DFT results

1. CoFe6Ni3 (space group P4mm), Fe-site Ag (site 1 of 6), doped with 8.33% silver: r2SCAN (remark: doubtful: the cells may differ in a second way, such as a distortion that only some of them made, so their differences needn't come from the stated change) electronic DOS in a window of about ±0.4 eV centered on the Fermi energy 0.751 states/eV per atom, DOS spin polarization near E_F -65.08 %
2. MgY2AlN (space group P4/mmm): LDA electronic DOS in a window of about ±0.4 eV centered on the Fermi energy 0.272 states/eV per atom
3. Cu9Mg2Sc (space group C2/m), neutral Cu-on-Mg antisite defect, 36-site supercell: HSE06 electronic DOS in a window of about ±0.4 eV centered on the Fermi energy 0.357 states/eV per atom
4. Al3Fe2Si (space group Fd-3m), Al-site As, site fraction 1/12: MS-B86bl electronic DOS in a window of about ±0.4 eV centered on the Fermi energy 0.509 states/eV per atom